Simulation summary

Crystal	Space group	System	Functional	Remark	Result
amorphous In-Ga-Zn oxide (In:Ga:Zn = 2:1:3)	-	O atom (bonded to 3 In and 1 Zn; 2.71 Å from the defect) at an O vacancy (charge +2; the missing O was bonded to 2 In and 2 Zn; nearest metals Zn at 1.8 Å, In at 2.6 Å, Zn at 2.6 Å, In at 2.7 Å and In at 3.4 Å)	LAK on r²SCAN geometries	such values missed their lab check; a learned potential made the glass; includes a lasting rearrangement of the glass	electric quadrupole coupling constant C_Q of the O-17 nucleus 1.62 MHz
bare Mo(110)	-	C atom (bonded to 3 H and C; one of 8 alike) of intact adsorbed Hf(OiPr)4, coverage 0.65 per nm²	r²SCAN ΔSCF on r²SCAN+rVV10 geometries	not checked against measurements	core-level C 1s binding-energy shift (relative to C bonded to 3 H and C in gaseous Hf(OiPr)4, after adding the adsorbate-free surface's work function) -0.66 eV; initial-state part of the C 1s shift (relative to C bonded to 3 H and C in gaseous Hf(OiPr)4, after adding the adsorbate-free surface's work function) 1.33 eV; final-state (screening) part of the C 1s shift (relative to C bonded to 3 H and C in gaseous Hf(OiPr)4, after adding the adsorbate-free surface's work function) -1.99 eV
bilayer of GaSe-type GaInS2 (S-In-Ga-S from the bottom) on PtSe2 in AbC AccA stacking	-	sites labeled bottom to top, uppercase for anions and lowercase for cations, strained to the same lattice parameter	r²SCAN+rVV10	not checked against measurements	van der Waals gap (distance between facing atomic planes) 3.066 Å; electrostatic potential offset between vacuum plateaus (top minus bottom) 497.0 mV; interlayer shear frequency ω_S in the rigid-layer model 15.0 cm⁻¹; interlayer breathing frequency ω_LB in the rigid-layer model 25.5 cm⁻¹; transferred electron density Δn (bottom layer → top layer) -2.45 ×10¹² cm⁻²
interstitial O near the interface of GeO2 on Ge(001)	-	1.2 Å into the Ge from interface 1, bonded to 2 Ge at charge 0, bonded to 2 Ge at charge -2, Fermi level at the VBM of Ge, against O2 molecules	HSE06	one site in one model; the defect moves or rebonds away from this site; not converged with the cell's size; not checked against measurements	formation energy for a defect charge of 0 -2.11 eV; formation energy for a defect charge of -2 -0.39 eV
4H-SiC	P63mc	Mg on Si's site next to Ti on Si's site, 4H polytype, charge 0, C1 symmetry, local vibrational mode: the 3rd highest of 4, mostly of atoms other than the defect's Mg, in a phonon gap	HSE06 at r²SCAN's lattice	its lab check passed, but had no case like this; the ground state's spin is unsure	harmonic vibrational frequency 648 cm⁻¹
H/Ge(100)-(2×1) at 1 ML coverage (one H on each dimerized Ge)	-	gain peak (mostly the N-C stretch of CH2 bonded to C and N; the lower in wavenumber of 2 such) in the infrared difference spectrum (after less before, reacting groups only, field normal to the surface, 20 cm-1 line width) of the step Ge-H* + Hf(NEtMe)4 → Ge-Hf(NEtMe)3* + HNEtMe, 1.3 nm² surface cell	r²SCAN+rVV10	not checked against measurements; the product may have lower forms	height-matched single-line IR intensity gained per simulation cell 14 km/mol
o-hafnium oxide	Pca2_1	pair made of Si replacing Hf and an O self-interstitial, charge +1, spin 1/2, about C1 symmetry, nucleus: Hf with 7 O at 2.02 to 2.26 Å, 3.11 Å from the atom with the most spin	HSE06	the electron may be partly the host's own; the isotropic part lacks core polarization	hafnium-177 hyperfine interaction tensor eigenvalue closest to zero 11.3 MHz; intermediate-magnitude principal value of the ¹⁷⁷Hf hyperfine tensor 11.4 MHz; ¹⁷⁷Hf A-tensor eigenvalue of largest magnitude 25.0 MHz
amorphous In-Ga oxide (In:Ga = 1:2)	-	In atom (bonded to 5 O; 3.03 Å from the defect) at an O vacancy holding two H (charge +2; as one H on metal and a hydroxyl; the missing O was bonded to 1 In and 2 Ga; nearest metals Ga at 1.9 Å, In at 2.2 Å, Ga at 2.5 Å, Ga at 2.8 Å and Ga at 3.6 Å)	LAK on r²SCAN geometries	such values missed their lab check, which had only other elements; a learned potential made the glass	C_Q(¹¹⁵In) 299 MHz
GaN (gallium nitride)	-	Re replacing Ga, charge +2, spin 1, about C3v symmetry, nucleus: Ga with 4 N at 1.93 to 2.03 Å, 3.27 Å from the atom with the most spin, mean of 3 alike	PBEsol on HSE06 geometries	-	⁶⁹Ga nuclear quadrupole coupling eQV_zz/h 25.9 MHz; net unpaired spin inside the atomic Voronoi polyhedron 0.017 electrons
amorphous InGaO_x (In/Ga = 2/1)	-	Ga atom (bonded to 4 O; 3.03 Å from the defect) at interstitial H (charge -1; as a hydroxyl; nearest metals Ga at 2.3 Å, Ga at 2.4 Å, In at 2.6 Å, In at 2.8 Å and Ga at 3.0 Å)	LAK on r²SCAN geometries	such values missed their lab check; a learned potential made the glass; it may ionize in a larger cell; metals trap two of the electrons, and in HSE06 such forms are almost never as stable as charge +1; includes a lasting rearrangement of the glass	⁷¹Ga C_Q 23.4 MHz
LaCl3(10-10) facet	-	reaction La* + 3 Cl* + 2 SMe2(g) → La vacancy + LaCl3(SMe2)2(g) at a top La atom (originally bonded to 8 Cl), 1.96 nm² supercell	rev-vdW-DF2//r²SCAN+rVV10	not checked against measurements	overall energy of reaction per atom etched 2.62 eV
Al-site-doped AlP (F-43m) with 3.8×10²⁰ Mg atoms per cm³ (1.56% of that sublattice)	-	neutral dopants arranged periodically, fixed undoped r2SCAN cell, without spin-orbit interaction	TASK on r²SCAN geometries	the same calculation in HSE06 missed its lab check	m_opt (pristine host, rigid-band model, equal hole density) 0.618 m_e; bare plasma frequency ω_p of the pristine host under rigid-band p-type doping to the same carrier density 0.921 eV